Simulation summary

rev-vdW-DF2 predicts that the band of the antisymmetric C-H stretch of CH3 bonded to C (2 modes per cell) at the reacting site before the step O-Hf(NEtMe)(OH)2* + H2O → O-Hf(OH)3* + HNEtMe (earlier: Hf(NEtMe)4 binds at O-H and loses NEtMe as HNEtMe, then H2O replaces the grafted group's NEtMe with OH, releasing HNEtMe (twice)) on hydroxylated α-cristobalite SiO₂(101) (single silanols, 4.9 OH/nm²) (1.6 nm² cell) (remark: not checked against measurements) has an out-of-plane IR intensity per cell of 26 km/mol.